Simulation summary

When ZnMoN2 (space group P63/mmc) (temperature: 300) is calculated with Boltzmann equation in PET-MAD, on a structure that the potential relaxed and DFT didn't, the relative weight of the Wigner coherence term in κ_lat at 300 K (BTE with an ML interatomic potential) is 0.88 %, the four-phonon scattering fraction for heat-carrying phonons at 300 K (BTE, MLIP) is 15.7 %, the phonon mean free path at which the normalized cumulative κ_L reaches 0.5 (BTE with an MLFF, T = 300 K) is 21.3 nm, the BTE-calculated a-axis lattice thermal conductivity κ_L at T = 300 K using a machine learning potential (MLP) is 27.34 W/mK, the MLIP-based phonon thermal conductivity in the b direction at 300 K from Boltzmann transport theory is 27.34 W/mK and the c-axis κ_lat at 300 K from Boltzmann transport with a machine-learned force field is 8.59 W/mK.
We ran r2SCAN with independent particles and HSE06's gap, where absorption reaches 1 per μm on B6O7N5H11 (space group P21) (gap: HSE06, wavelength: 589, thickness: 500) (remark: 0.62 eV above the gap) and found that its photon energy at which the absorption coefficient reaches 1 μm⁻¹ is 6.97 eV.
We ran self-consistent phonons (a learned potential corrected by r2SCAN+rVV10, on DFT's structure as the potential relaxed it when warm) on Cu2Mg5Cd3I18 (space group P321, no. 150) (temperature: 300) and found that its minimum static SCPH frequency in the supercell at 300 K with a machine-learned potential corrected to r2SCAN is 16 cm^-1, its SCPH static frequency of the lowest cell-doubling phonon at 300 K with an r2SCAN-corrected MLIP is 16 cm^-1, its static SCPH frequency of the lowest zone-center optical mode at 300 K using an r2SCAN-corrected MLIP is 30 cm^-1, its static ω of the lowest optical phonon at Γ (if polar, T = 300 K, SCPH, r²SCAN-corrected ML potential) is 30 cm^-1, its SCPH anharmonicity parameter σ at T = 300 K with an interatomic potential corrected to the r2SCAN+rVV10 level is 0.33 and its vibrational free energy at 300 K from SCPH with an r2SCAN-corrected potential is -64.9 meV/atom.
When Ga2PSe (space group R3m, no. 160) is calculated with r2SCAN+rVV10, the formation energy from the elements is -0.57 eV per atom.
We ran r2SCAN on Pt2Sn5 (space group R-3m, no. 166) and found that its current spin polarization P (majority minus minority) is 0.00 %, its smallest principal plasma frequency is 4.79 eV, its largest plasma energy ħω_p along any direction is 5.34 eV, its ρ_0λ is 16.4 10⁻¹⁶ Ω m², its product of bulk resistivity and mean free path along the most favourable axis is 14.8 10⁻¹⁶ Ω m² and its resistivity × electron MFP, worst axis is 17.3 10⁻¹⁶ Ω m².
We ran r2SCAN+U with independent particles and HSE06's gap, where absorption reaches 1 per μm on CuTiO3 (space group P-1, no. 2) (gap: HSE06, wavelength: 193, thickness: 500) (remark: by direct transitions alone, 0.20 eV above the indirect gap) and found that its photon energy at which the absorption coefficient reaches 1 μm⁻¹ is 3.60 eV.
When Pb2ZrO6 (space group Pnnm) (carriers: electrons, per-atom: 0.1) is calculated with r2SCAN, the r2SCAN superconducting transition temperature at a doping of 0.1 electrons per atom is 17.4 K, the anisotropic T_c at a doping of 0.1 electrons per atom (r2SCAN) is 16.5 K, the e-ph coupling parameter for 0.1 excess electrons per atom using the r²SCAN functional is 1.51 and the Allen-Dynes logarithmic average frequency ω_ln for n-type doping of 0.1 carriers per atom, calculated with r2SCAN is 10.8 meV.
We ran r2SCAN on TiAlB4 (space group P6/mmm, no. 191) and found that its formation energy from the elements is -0.56 eV per atom.
We ran r2SCAN on Hg8Mo3O13 (space group P-1, no. 2) and found that its optical dielectric constant is 6.56.
When ZrTa2B6 (space group P6/mmm, no. 191) is calculated with r2SCAN, the mass density is 10.09 g/cc, the decomposition energy (negative if stable) is 30 meV/atom, the atomisation energy per atom is 7.35 eV per atom and the electronic DOS g(E_F) is 0.21 per eV per atom.
When InAlSe2 (space group I4/mcm, no. 140) is calculated with HSE06, the theoretical E_gap is 0.12 eV.
We ran r2SCAN on Fe2Ir (space group Cmcm) and found that its shear modulus is 104 GPa and its E is 269 GPa.